DFT results

ωB97X-D3(BJ) run on first-order saddle point on the gas-phase ligand-exchange pathway from TiF4 + Zn(C2H5)2 to Ti(C2H5)F3 + Zn(C2H5)F, on the singlet potential energy surface finished: Zn-F distance (forming bond) = 2.24 angstrom, Mayer bond order (MBO) of the Zn–F bond being formed = 0.16